Simulation summary

1. Sn4SiS4Se6 (P3m1): rVV10 Hill-averaged shear modulus G_H 18.06 GPa, isotropic Young's modulus in the Voigt–Reuss–Hill (VRH) scheme 46.35 GPa, second-order elastic constant C11 100.7 GPa, second-order elastic constant C12 35.27 GPa, second-order elastic constant C13 17.63 GPa
2. Ru4CoNi5 (P2/m): r²SCAN (remark: doubtful) Hill-averaged shear modulus G_H 120.7 GPa, isotropic Young's modulus in the Voigt–Reuss–Hill (VRH) scheme 311.1 GPa, highest Gamma-point phonon wavenumber of the calculated cell 279.3 cm-1, ΔE_mix vs. R-3m Ru2Co3 and R-3m Ru2Ni3 -2.737 meV atom⁻¹, ν_H 0.288, longitudinal sound speed in the polycrystalline material 6.244 km/s
3. ordered Zr0.75Hf0.25N (Pmm2): SevenNet-0 (machine-learned potential) Hill-averaged shear modulus G_H 103.9 GPa, isotropic Young's modulus in the Voigt–Reuss–Hill (VRH) scheme 273.9 GPa, ν_H 0.318, longitudinal sound speed in the polycrystalline material 6.691 km/s, v_t (polycrystal) 3.458 km/s, elastic-constant Debye temperature T_D 501.5 K
4. Sc4Au6CuAg (I4mm): MACE-MPA-0 (machine-learned potential) Hill-averaged shear modulus G_H 51.33 GPa, isotropic Young's modulus in the Voigt–Reuss–Hill (VRH) scheme 134.2 GPa, highest Gamma-point phonon wavenumber of the calculated cell 221.0 cm-1, ΔE_mix vs. P4mm Sc2Au3Ag and P4mm Sc2Au3Cu 5.960 meV atom⁻¹, ν_H 0.307, longitudinal sound speed in the polycrystalline material 4.008 km/s